DFT results

Within DD-r²SCAN, the Ga self-interstitial in IGZO (space group P2/m) (ordered cation arrangement, net magnetization 0 μB (q = +3), 1 μB (q = +2), local-minimum rather than ground-state structure for q = +3) (remark: the same atoms are lower as another defect; one charge is never the lowest (negative U); such barriers missed their lab check, and real ones can be far lower) is found to have a height of the crossing point above the initial-state minimum in the configuration coordinate diagram, hole capture at q = +2 of 1.02 eV. Re on Ga's site in wurtzite GaN (space group P63mc) (net spin 1 μB at charge +1 and 0 μB at charge 0) was studied in DFT-HSE06 (remark: such barriers missed their lab check, and real ones can be far lower), where its classical electron trapping barrier from configuration-coordinate potential energy curves, defect charge +1 before capture equals 0.01 eV and its Marcus barrier for electron capture in charge state +1 equals 0.01 eV. Within HISS, C on Si's site next to a vacancy of Si in diamond cubic Si (space group Fd-3m) (net spin 0 μB at charge 0 and 1 μB at charge -1) (remark: the spin is unsure; may be a broken-symmetry spin state; from an extrapolated curve; such barriers missed their lab check, and real ones can be far lower) is found to have a classical electron trapping barrier from configuration-coordinate potential energy curves, defect charge 0 before capture of 0.28 eV and a height of the crossing point above the initial-state minimum in the configuration coordinate diagram, hole capture at q = -1 of 1.15 eV. Interstitial Si in 4H-SiC (space group P63mc) (net spin 1 μB at charge +3 and 0 μB at charge +2) was studied in DD-r²SCAN (remark: one charge is never the lowest (negative U); such barriers missed their lab check, and real ones can be far lower), where its height of the crossing point above the initial-state minimum in the configuration coordinate diagram, hole capture at q = +2 equals 0.27 eV and its Marcus barrier for hole capture in charge state +2 equals 0.30 eV. Within DD-r²SCAN, a Br dopant on an O site in monoclinic hafnia (space group P2_1/c) (on O bonded to 3 Hf at 2.08 Å on average, magnetization 0 μB per cell at charge +3 and 1 μB per cell at charge +2) (remark: it has rearranged away from the named sites; a lower electronic state was found; one charge is never the lowest (negative U); the host also self-traps holes; such barriers missed their lab check, and real ones can be far lower) is found to have a height of the crossing point above the initial-state minimum in the configuration coordinate diagram, hole capture at q = +2 of 0.14 eV and a Marcus barrier for hole capture in charge state +2 of 0.15 eV. Within DD-r²SCAN, N on Ge's site next to Si on Ge's site in diamond-cubic Ge (space group Fd-3m) (net spin 0 μB at charge +1 and 1 μB at charge 0) (remark: a lower electronic state was found; one charge would lose its carrier to a band; such barriers missed their lab check, and real ones can be far lower) is found to have a height of the crossing point above the initial-state minimum in the configuration coordinate diagram, hole capture at q = 0 of 0.14 eV and a Marcus barrier for hole capture in charge state 0 of 0.07 eV. A Cu dopant on a Hf site in HZO (space group Pc) (total magnetization (μB): 3 for q = 0, 2 for q = -1) was studied in DFT-r2SCAN (remark: the same atoms are lower as another defect; the spin is unsure; the host also self-traps holes; from an extrapolated curve; such barriers missed their lab check, and real ones can be far lower), where its height of the crossing point above the initial-state minimum in the configuration coordinate diagram, hole capture at q = -1 equals 0.08 eV and its Marcus barrier for hole capture in charge state -1 equals 0.09 eV. Within DFT-r2SCAN, a Br dopant on an O site in alpha-quartz silica (total magnetization (μB): 0 for q = +1, 1 for q = 0) (remark: one vibration describes it poorly; such barriers missed their lab check, and real ones can be far lower) is found to have a height of the crossing point above the initial-state minimum in the configuration coordinate diagram, hole capture at q = 0 of 0.71 eV. Within DFT-r2SCAN, a S dopant on an O site in monoclinic zirconium dioxide (O site surrounded by 3 Zr atoms averaging 2.09 Å away, m_tot(q = +5) = 1 μB, m_tot(q = +4) = 0 μB, q = +4 not in its ground-state configuration) (remark: it has rearranged away from the named sites; one charge is never the lowest (negative U); an unsure charge correction; one charge would lose its carrier to a band; the host also self-traps holes; such barriers missed their lab check, and real ones can be far lower) is found to have a height of the crossing point above the initial-state minimum in the configuration coordinate diagram, hole capture at q = +4 of 0.29 eV. Within HISS, Al on Si's site in β-Si3N4 (space group P63/m) (net spin 1 μB at charge 0 and 0 μB at charge -1) (remark: from an extrapolated curve; such barriers missed their lab check, and real ones can be far lower) is found to have a height of the crossing point above the initial-state minimum in the configuration coordinate diagram, hole capture at q = -1 of 0.01 eV. Interstitial Ru in α-Al2O3 (space group R-3c) (net spin 1 μB at charge +3 and 0 μB at charge +2, in a metastable form at charge +3) was studied in DD-r²SCAN (remark: from an extrapolated curve; such barriers missed their lab check, and real ones can be far lower), where its height of the crossing point above the initial-state minimum in the configuration coordinate diagram, hole capture at q = +2 equals 0.59 eV. Within DD-r²SCAN, a Tc dopant on a Ga site in monoclinic gallium(III) oxide (on Ga bonded to 6 O at 2.00 Å on average, magnetization 2 μB per cell at charge +2 and 3 μB per cell at charge +1) (remark: the host also self-traps holes; from an extrapolated curve; such barriers missed their lab check, and real ones can be far lower) is found to have a height of the crossing point above the initial-state minimum in the configuration coordinate diagram, hole capture at q = +1 of 0.02 eV.